DFT results

* melt-quenched amorphous InGaZnO<sub>4</sub> (quench rate 270 K/ps), hydroxyl's O at interstitial H (charge +1): r2SCAN with a full core hole (remark: such values missed their lab check; a learned potential made the glass; some sites include a lasting rearrangement of the glass) site-averaged O K-edge onset shift ΔE<sub>onset</sub> for O bonded to 2 In and 1 Zn (3 sites, relative to the same atom in the defect-free cell) 2.06 eV, site-averaged O K-edge onset shift ΔE<sub>onset</sub> for O bonded to 1 In and 1 Ga (3 sites, relative to the same atom in the defect-free cell) 2.05 eV, shift of the onset of the O K-edge absorption (relative to the same atom without the defect, mean over the 3 sites where it's bonded to 1 In, 1 Ga and 1 Zn) 1.69 eV, shift in the centre of gravity of the O K-edge absorption with respect to the same atom in the absence of the defect, mean across 16 sites 0.99 eV, O K-edge XANES centroid shift vs. the same atom without the defect (min of 16 sites) 0.32 eV, ΔE<sub>centroid</sub> (O K-edge XAS, same atom with defect minus without, max over 16 sites) 1.53 eV